First-principles data

HSE06 predicts that InV$_9$S$_{12}$ (R$\bar{3}$) has a calculated band gap of 1.02 eV. HSE06 gives Cs$_8$HfMo$_6$O$_{24}$ (C2/m) a calculated band gap of 5.58 eV. r2SCAN+U predicts that Y$_4$CoCr$_3$O$_{12}$ (P$\bar{1}$) has a calculated band gap of 1.79 eV. r2SCAN predicts that Cu3MnSe4 (I-42m) has a calculated band gap of 0.00 eV. r2SCAN gives Zr$_2$Te (C2/m) a calculated band gap of 0.00 eV. HSE06 gives CsV$_2$O$_5$ (P2$_1$/c) a calculated band gap of 3.27 eV. HSE06 gives Ag$_2$Hg$_7$P$_8$Br$_6$ (C2/m) a calculated band gap of 1.53 eV. r2SCAN+U gives K$_2$FeTeO$_6$ (R$\bar{3}$m) a calculated band gap of 0.00 eV. r2SCAN predicts that CaCoZn$_{11}$ (C2/m) has a calculated band gap of 0.00 eV. r2SCAN+U gives CoSnO3 (R-3) a calculated band gap of 2.02 eV. HSE06 gives Ca$_2$MgP$_2$ (Cmc2$_1$) a calculated band gap of 2.13 eV. HSE06 gives NaAl$_{11}$O$_{17}$ (R3m) a calculated band gap of 6.37 eV. Experiment gives NaAl11O17 (β-alumina, P63/mmc) a band gap of 6.0 eV. r2SCAN gives Ca$_2$Zn$_{17}$ (R$\bar{3}$m) a calculated band gap of 0.00 eV. HSE06 gives SrZrSi$_2$O$_7$ (P2$_1$/c) a calculated band gap of 6.73 eV. r2SCAN gives SrLa$_2$ZrO$_6$ (R3) a calculated band gap of 4.71 eV. HSE06 gives CmTiO$_3$Cl (C2/m) a calculated band gap of 4.47 eV. r2SCAN+rVV10 predicts that La$_2$BeSb$_4$ (P$\bar{4}$m2) has a calculated band gap of 0.00 eV. r2SCAN gives TlPb$_2$OsO$_6$ (P2$_1$/c) a calculated band gap of 0.00 eV. r2SCAN+rVV10 gives C$_{17}$H$_{13}$FO$_2$ (P$\bar{1}$) a calculated band gap of 2.70 eV. HSE06 predicts that ilmenite-type ZnSiO$_3$ (R$\bar{3}$) has a calculated band gap of 5.96 eV. HSE06 predicts that Cs3GaSe3 (P21/c) has a calculated band gap of 3.26 eV. HSE06 gives RbMg$_4$BiSb$_2$ (P4/mmm) a calculated band gap of 1.04 eV. HSE06 predicts that C$_{30}$H$_{34}$O$_8$ (C2) has a calculated band gap of 5.41 eV. HSE06 gives MgTaV2O6 (P1) a calculated band gap of 1.46 eV. HSE06 predicts that Hf1 O7 Si2 Sr1 (No. 14) has a calculated band gap of 6.85 eV. HSE06 gives SrYAgS$_3$ (C2/m) a calculated band gap of 1.78 eV. HSE06 gives MgCrV(PO$_4$)$_2$F$_2$ (P1) a calculated band gap of 3.28 eV. r2SCAN+rVV10 predicts that BaGa2Te4 (Cccm) has a calculated band gap of 0.82 eV. HSE06 gives Li$_4$Y$_3$SbS$_8$ (R$\bar{3}$m) a calculated band gap of 2.30 eV. HSE06 predicts that C$_{13}$H$_{13}$ClN$_4$O$_6$ (P$\bar{1}$) has a calculated band gap of 3.39 eV. HSE06 gives La$_2$H$_2$TeS (P$\bar{3}$m1) a calculated band gap of 2.50 eV. HSE06 gives Th$_2$Se$_3$ (Pnma) a calculated band gap of 0.00 eV.